Crystal & Space group & Method & Result \\
\hline
orthorhombic BiGaO₃ & Pcca, orthorhombic & DFT-HSE06 & least vertical distance from the electrons' band to the next, near its edge, in HSE06, up to 5 eV 1.47 eV \\
tetragonal Ga₄GeSb₂Se & I4̄2m, tetragonal & DFT-r2SCAN & formation energy -0.27 eV per atom \\